Simulation summary

first intermediate in the aqueous cleavage of the Si-O bond of SiF3-OSi(OH)3 (a cluster model of SiO2) by water (helped by H2SO4), 3 further explicit waters, etchant at 1 mol/L, its parts already together, associative path; at this point: adduct by B3LYP-D4/C-PCM → Si–O distance to the leaving group 1.618 Å
an adatom of Sn on free-standing monolayer 2H-MoSe2 by HSE06 (remark: a charge is only barely stable; such values missed their lab check) → (2+/+) CTL above the VBM 0.01 eV, (2+/+) CTL below the CBM 1.96 eV, ε(+2/+1) − E_vac -5.71 eV
isolated K⁰–Ag⁰ atom pair, unrestricted formalism, lowest electronic state obtained by scalar-relativistic ωB97M-V (remark: unlike r2SCAN's) → N↑ − N↓ at 0.4 Å separation 2, N↑ − N↓ at 0.45 Å separation 2
W(110) (clean surface), reaction WCl5 → WCl4* + Cl* at a full inhibitor layer of bis(dimethylamino)dimethylsilane (bound by SiMe2(NMe2)2 → SiC4H12N* + C2H6N*; 1.3 per nm²), simulation cell cross-section 1.48 nm² by rev-vdW-DF2//r²SCAN+rVV10 (remark: not checked against measurements; the top may be a constrained point on the way into the layer) → ETS relative to the separated reactants -0.85 eV
amorphous Al₂O₃ with 7.2×10¹⁴ OH/cm², reaction O-H* + HfCpCl3 → O-HfCl3* + CpH (HfCpCl3 = trichloro(cyclopentadienyl)hafnium), simulation cell cross-section 1.11 nm² by optB88-vdW//r²SCAN+rVV10 (remark: r2SCAN+rVV10 missed its lab check on barriers; a higher saddle may lie on the way; includes a surface proton's move; one patch of a glass that a learned potential made; other bonds change too; the slab has a lower form) → ETS − EIS, with the adsorbed state as initial state (IS) 1.11 eV
fully H-covered 4H-SiC(0001) with one adatom on each top Si site, reaction Si-H* + RuCp2 → Si-Ru(C5H5)* + CpH (RuCp2 = bis(cyclopentadienyl)ruthenium), 10 Pa gas pressure, 0.98 nm² cell by transition-state theory on rev-vdW-DF2//r²SCAN+rVV10 (remark: this method missed its lab check on sticking probabilities; a higher saddle may lie on the way; on the hexagonally stacked one of this polytype's two terraces) → Arrhenius activation energy of the reaction from the adsorbed state at 250 °C 2.96 eV, log10 of the first-order rate constant for reaction of the adsorbed species, in s⁻¹, at 250 °C -15.6, common logarithm of the rate coefficient for the reverse process (per second) at 250 °C 9.3, log10 of the probability of reaction per gas-surface collision at 250 °C -29.0
alpha-quartz SiO₂, complex formed by a tin-for-silicon substitution and fluorine in an interstitial position (Sn_Si–Fᵢ), charge 0, spin 1/2, about C1 symmetry, nucleus: F with 1 Sn at 2.02 Å and 1 O at 2.06 Å, part of the defect, 2.06 Å from the atom with the most spin by PBEsol on HSE06 geometries (remark: HSE06, which gave the structure, may spread the hole too far; in a test radical the isotropic part was over 25% off the all-electron value) → ¹⁹F isotropic hfc constant 143 MHz, anisotropic ¹⁹F hyperfine constant b (A∥ = a + 2b) 542 MHz
amorphous InGaZnO4, Zn atom (with a share of the trapped electrons; neighbours O at 1.97, 2.04 and 2.12 Å; nearest metal Ga at 2.42 Å; 1.68 Å from the defect) at an O vacancy (charge 0; the missing O was bonded to 1 In, 1 Ga and 1 Zn; nearest metals Zn at 1.7 Å, Ga at 1.7 Å, In at 2.5 Å, Ga at 2.6 Å and In at 2.9 Å) by HSE06 on r²SCAN geometries (remark: such values missed their lab check; a learned potential made the glass; includes a lasting rearrangement of the glass) → ⁶⁷Zn C_Q 18.2 MHz, ηQ 0.28